DFT results

Sn2CaBa3O8 in P-3m1 was studied in r2SCAN0, where its calculated E_g equals 5.68 eV.
Within HSE06 hybrid DFT, Eu2H3Cl in P-3m1 (+2.4% biaxial strain in the (0001) plane) is found to have a largest local spin magnetic moment μ_spin of 6.718 μ_B and a half-trace of the in-plane stress tensor (compression negative) of 2.361 GPa.